Simulation summary

Compound & Case & Theory & Remark & Result \\
\hline
adlayer of chlorine atoms on the Si/Ti-terminated (131) facet of TiSi2 in the C54 structure (unit cell with a < b < c) & 1.11 nm² surface supercell & RPBE//rev-vdW-DF2 & not checked against measurements & E_form per adsorbate (mean, 0.9 nm⁻², Cl2(g) reference) -2.57 eV; E_form per adsorbate (mean, 3.6 nm⁻², Cl2(g) reference) -2.30 eV; E_form per adsorbate (mean, 5.4 nm⁻², Cl2(g) reference) -2.10 eV; E_form per adsorbate (mean, 9.0 nm⁻², Cl2(g) reference) -1.58 eV; E_form per adsorbate (mean, 10.0 nm⁻², Cl2(g) reference) -1.44 eV \\
gas-phase dissociative ionization e⁻ + SiMe2(OMe)2 → SiMe2(OMe) + OCH3⁺ (rearranged) + 2 e⁻ & - & PBE0-D3(BJ)//ωB97X-D3(BJ) & not checked against measurements & thermochemical threshold at 0 K 12.24 eV \\
shorted MFM capacitor with a Pca21 HfO2(001) ferroelectric layer and SrVO3(001) electrodes (SrO termination) & 8 cation planes thick, cubic perovskite SrVO3 strained to fit the film, abrupt single-domain model, polarization counted from cubic fluorite & HSE06 band edges on the r²SCAN+rVV10 line-up & this method missed its lab check; the electrode is strained by up to 7.2%; sensitive to spin & electron barrier height for polarization directed away from the interface 2.46 eV; electron SBH at the interface on the head side of the polarization vector 2.97 eV; hole barrier Φh at the interface with negative bound polarization charge 3.74 eV; φBp at the interface where P points from the film into the electrode 3.23 eV \\
polar orthorhombic (Pca21) ZrO2 with Ga on 6.25% of the cation sites and compensating vacancies on 1.56% of the O sites & (111) film at -1% biaxial strain, one quasi-random Zr30Ga2O63 cell, single domain, axis 1 the long one and 3 along the polarization as counted from fluorite & DFT-PBEsol & not checked against measurements; the polar phase is strongly distorted & C11 328 GPa; C22 380 GPa; C33 384 GPa; C23 133 GPa; C13 118 GPa; C12 137 GPa \\